First-principles data

We ran HSE06 on quartz (SiO2) [P3_221] (+4.5% shear deformation between [0001] and [11-20]) and found that its average nearest-neighbour interatomic distance is 1.607 Å, its shortest bond length from Si to its first coordination sphere is 1.602 Å and its distance from Si to its farthest first-shell neighbor is 1.617 Å.
When Al4NP2As [Pm] (at the lattice parameters of Ga4NP2As) is calculated with PBEsol, the average nearest-neighbour interatomic distance is 2.161 Å.
When LiIrNiGa [F-43m] is calculated with PBEsol, the average nearest-neighbour interatomic distance is 2.508 Å, the lattice parameter along the a axis is 5.791 Å and the average nearest-neighbor distance at the 8-coordinate Li site is 2.508 Å.
We ran r²SCAN+D3(BJ) on C6NH6Br3 [P21/m] (-3% biaxial strain in the (001) plane, other dimensions held) and found that its average nearest-neighbour interatomic distance is 1.297 Å, its shortest bond length from H to its first coordination sphere is 1.035 Å and its distance from H to its farthest first-shell neighbor is 1.084 Å.
When InGa3Tl4Se8 [P3m1] (+1% biaxial strain in the (0001) plane, other dimensions held) is calculated with r²SCAN+D3(BJ), the average nearest-neighbour interatomic distance is 2.613 Å, the shortest bond length from In to its first coordination sphere is 2.633 Å and the distance from In to its farthest first-shell neighbor is 2.792 Å.
We ran r²SCAN+rVV10 on NiTe2O6F2 [P-3] (at the lattice parameters of PtTe2O6F2) and found that its average nearest-neighbour interatomic distance is 1.939 Å and its average nearest-neighbor distance at the 6-coordinate Ni site is 2.103 Å.
We ran HSE06 on In2Al4As3P3 [P3m1] ((0001)-plane biaxial strain: +1.5%, cell clamped out of plane) and found that its average nearest-neighbour interatomic distance is 2.439 Å, its shortest bond length from As to its first coordination sphere is 2.454 Å and its distance from As to its farthest first-shell neighbor is 2.652 Å.
When C15 ZrCo2 [Fd-3m] ((001)-plane biaxial strain: +1.5%, cell clamped out of plane) is calculated with r2SCAN, the average nearest-neighbour interatomic distance is 2.572 Å, the shortest bond length from Co to its first coordination sphere is 2.437 Å and the distance from Co to its farthest first-shell neighbor is 2.455 Å.
When Co2AlSi2 [P-3m1] (-3% biaxial strain in the (0001) plane, other dimensions held) is calculated with r2SCAN, the average nearest-neighbour interatomic distance is 2.245 Å, the shortest bond length from Al to its first coordination sphere is 2.305 Å and the distance from Al to its farthest first-shell neighbor is 2.305 Å.
We ran r2SCAN on W2Ta3Ni [P4/mmm] (+2.25% shear strain between [001] and [100]) and found that its average nearest-neighbour interatomic distance is 2.701 Å, its shortest bond length from W to its first coordination sphere is 2.622 Å and its distance from W to its farthest first-shell neighbor is 2.795 Å.
We ran r2SCAN on Pb2MgZnSe4 [Pmmm] (at the lattice parameters of Pb2CdZnSe4) and found that its average nearest-neighbour interatomic distance is 2.926 Å and its average nearest-neighbor distance at the 6-coordinate Mg site is 2.956 Å.
We ran HSE06+D3 on Bi2S2ICl [P3m1] (on the lattice of Bi2Se2ICl) and found that its average nearest-neighbour interatomic distance is 2.852 Å and its average nearest-neighbor distance at the 3-coordinate S site is 2.740 Å.
When IrWO4 [I41md] (+1.6% uniaxial strain along [100], other dimensions held) is calculated with r2SCAN, the average nearest-neighbour interatomic distance is 1.972 Å, the shortest bond length from Ir to its first coordination sphere is 2.020 Å and the distance from Ir to its farthest first-shell neighbor is 2.094 Å.
We ran r2SCAN on Hf3VN [Pm-3m] (at the lattice parameters of Hf3TaN) and found that its average nearest-neighbour interatomic distance is 2.399 Å and its average nearest-neighbor distance at the 12-coordinate V site is 3.134 Å.
When LuIrAl [P-62m] (-3.6% biaxial strain in the (0001) plane, other dimensions held) is calculated with r2SCAN, the average nearest-neighbour interatomic distance is 2.634 Å, the shortest bond length from Ir to its first coordination sphere is 2.547 Å and the distance from Ir to its farthest first-shell neighbor is 2.815 Å.
When V5Ni [P6_3/mmc] (+3.6% shear deformation between [1-100] and [0001]) is calculated with r2SCAN, the average nearest-neighbour interatomic distance is 2.474 Å, the shortest bond length from V to its first coordination sphere is 2.319 Å and the distance from V to its farthest first-shell neighbor is 3.101 Å.